Computed values

r2SCAN+rVV10 gives Cs2RbInBr6 (space group Fm-3m) a magnetic moment of 0.00 μB per atom.
GGA-PBE gives LiFeF6 (space group R-3) a magnetic moment of 0.00 μB per atom.
r²SCAN gives KAlSeCl₂ (space group Ima2, No. 46) a magnetic moment of 0.00 μB per atom.
r2SCAN+rVV10 gives BaNi2GaGe (space group Pnma) a magnetic moment of 0.00 μB per atom.
r2SCAN+U gives Na₄Lu₃FeO₈ (space group C2/m, No. 12) a magnetic moment of 0.00 μB per atom.
r2SCAN+rVV10 gives Mn₄SiTe₂ (space group P4/nmm, No. 129) a magnetic moment of 0.00 μB per atom.
r²SCAN gives Mn₅Fe₂S₈ (space group Pm, No. 6) a magnetic moment of 1.00 μB per atom.
HSE predicts that RbLaW2O8 (space group P4/nnc) has a magnetic moment of 0.00 μB per atom.
r²SCAN predicts that inverse spinel NFO (space group P4₁22, No. 91) has a magnetic moment of 0.29 μB per atom. Experiment gives NiFe2O4 (inverse spinel, Fd-3m) a saturation moment per atom of 0.329 μB (0 K).
GGA-PBE gives Cs₁₂S₅F₂ (space group C2/m, No. 12) a magnetic moment of 0.00 μB per atom.
r²SCAN gives KFe₂N₂ (space group I4/mmm, No. 139) a magnetic moment of 0.00 μB per atom.
HSE gives Li2MgZnP2 (space group R3m) a magnetic moment of 0.00 μB per atom.
HSE06+D3 predicts that tungsten(III) fluoride (space group C2/m, No. 12) has a magnetic moment of 0.00 μB per atom.
r2SCAN+rVV10 predicts that RbAgMn3Se4 (space group P2) has a magnetic moment of 0.56 μB per atom.
r2SCAN+rVV10 predicts that AgPbBiTe₃ (space group Imm2, No. 44) has a magnetic moment of 0.00 μB per atom.
r2SCAN+rVV10 gives Li₅O₂(O₂) (space group C2/m, No. 12) (remark: the magnetic order is undecided) a magnetic moment of 0.11 μB per atom.